According to r2SCAN+U, a NiGeTeO6(0001) slab (P312) has an E_surf of 0.82 J m-2.

According to r²SCAN, a Hf2TiN2(0 0 1) slab (Immm) has an E_surf of 1.62 J m-2.

At the r²SCAN level, a SrMg5Sn2(1 2 1) slab (Immm) shows an E_surf of 0.62 J m-2.

At the r2SCAN+rVV10 level, a CuGe2As3(1 0 0) slab (Cc) shows an E_surf of 0.89 J m-2.

According to r²SCAN, a B2 CaCd(3 2 1) slab has an E_surf of 0.75 J m-2.

According to r²SCAN, a UMn6Ge6(0 1 0) slab (Immm) has an E_surf of 1.48 J m-2.

According to r2SCAN+rVV10, a Cu3SnTe4(1 1 2) slab (I-42m) has an E_surf of 0.53 J m-2.

According to r²SCAN, a TiMo5(1 1 0) slab (C2/m) has an E_surf of 3.11 J m-2.

According to r²SCAN, an Er2MgGa2(3 1 0) slab (P4/mbm) has an E_surf of 1.33 J m-2.

According to r2SCAN+rVV10, a Cu3GeTe4(1 0 1) slab (I-42m) has an E_surf of 0.57 J m-2.

At the r²SCAN level, a LiCu4(2 3 1) slab (I4/m) shows an E_surf of 1.37 J m-2.

According to r²SCAN, a strontium zincate(1 0 2) slab (Pnma) has an E_surf of 1.17 J m-2.

According to r²SCAN, a SrCu2S2(1 0 0) slab (I4_1/amd) (remark: may be polar) has an E_surf of 0.61 J m-2.

According to r²SCAN, the (112) surface of ZrCuSiAs (P4/nmm) has an E_surf of 1.40 J m-2.

According to r²SCAN, a Fe8Co2Ga(0 0 1) slab (C2/m) has an E_surf of 2.26 J m-2.

At the r²SCAN level, a TiMo3(1 1 2) slab (Immm) shows an E_surf of 2.78 J m-2.

According to r2SCAN+rVV10, a stannite Cu2CdGeTe4(1 1 0) slab (remark: may be polar) has an E_surf of 0.53 J m-2.

According to r²SCAN, a Sc2AlSi2(2 0 1) slab (P4/mbm) has an E_surf of 1.37 J m-2.

At the r²SCAN level, an iron disilicide(1 0 1) slab (Cmce) (nonmagnetic calculation) shows an E_surf of 1.95 J m-2.

According to r²SCAN, a Fe12GaSi3(11-20) slab (R-3m) has an E_surf of 2.03 J m-2.

According to r2SCAN+rVV10, the (041) surface of CaBi2 (Cmcm) has an E_surf of 0.64 J m-2.

At the r2SCAN+rVV10 level, the (011) surface of Cu2GeTe3 (Imm2) shows an E_surf of 0.54 J m-2.

According to r²SCAN, a θ-copper dialuminide(1 0 1) slab (I4/mcm) has an E_surf of 1.22 J m-2.

At the r²SCAN level, a ZrCuGe2(1 1 0) slab (P4/nmm) shows an E_surf of 1.65 J m-2.

According to r²SCAN, a LiNi4Cd8(1 0 1) slab (I4/mmm) (nonmagnetic calculation) has an E_surf of 1.04 J m-2.

At the r²SCAN level, a calcium-ferrite-type CaGa2O4(0 1 1) slab shows an E_surf of 1.50 J m-2.

According to r²SCAN, a PrPd2As2(1 0 4) slab (I4/mmm) has an E_surf of 0.77 J m-2.

According to r²SCAN, a CaAuIn(1 1 2) slab (Pnma) has an E_surf of 0.83 J m-2.

According to r²SCAN, a MnFeGa(1 0 0) slab (Pnma) has an E_surf of 1.67 J m-2.

According to r²SCAN, a ZrNiAl(11-20) slab (P-62m) (nonmagnetic calculation) has an E_surf of 2.11 J m-2.

At the r²SCAN level, a Co6GaSn(0 0 1) slab (P4/mmm) shows an E_surf of 1.80 J m-2.

At the r²SCAN level, a LiCu3(1 0 1) slab (I4/mmm) shows an E_surf of 1.33 J m-2.